Compound	System	Theory	Remark	O 1s binding energy shift in the initial-state approximation, relative to the O mean in the pristine film [eV]	Initial-state O 1s core-level shift (CLS) from the same atom's binding energy in the pristine structure [eV]
amorphous InGaZnO4	O atom (bonded to 3 In and 1 Zn; 2.76 Å from the defect) at an O vacancy (charge 0; the missing O was bonded to 1 In and 3 Zn; nearest metals In at 1.5 Å, Zn at 2.0 Å, Zn at 2.1 Å, Zn at 2.2 Å and Ga at 3.9 Å)	DFT-r2SCAN	not checked against measurements; a learned potential made the glass; with the core hole its sign may differ	0.10	0.17